formula	space group	case	functional	remark	result
AlKGe	P6̄m2	-	GGA-PBEsol	doubtful: the gap is so narrow that the bands may be inverted	CBM effective mass 0.30 m₀
PdZrHfMg	P4mm	-	r²SCAN	-	volume 19.9 Å3/atom
NiV₅	Cmmm	at 3 GPa	r²SCAN	-	wavenumber of the lowest-lying optical phonon at the Brillouin zone centre (negative if imaginary) 146.1 cm⁻¹
TaRu3B	Pm-3m	-	r²SCAN	-	lattice parameter a 4.042 Å; density 12.44 g/cm³; average nearest-neighbor distance 2.189 Å
AgAuNi₂	Fm3̄m	-	PBEsol+SOC	-	N(E) within ~0.2 eV of E_F 1.377 states/eV per atom; maximum local spin moment 0.204 Bohr magnetons; maximum absolute local orbital moment 0.025 Bohr magnetons
HgPtTi	P4/nmm	-	GGA-PBEsol	-	wavenumber of the lowest-lying optical phonon at the Brillouin zone centre (negative if imaginary) 49.05 cm⁻¹
InNaSiF₆	P312	-	r²SCAN	doubtful: two programs disagree under PBEsol	mean distance d_avg of the 6 nearest atoms from the Si site 1.699 Å
CsCl-type RuAl	-	-	HSE12s	-	N(E) within ~0.4 eV of E_F 0.597 states/eV per atom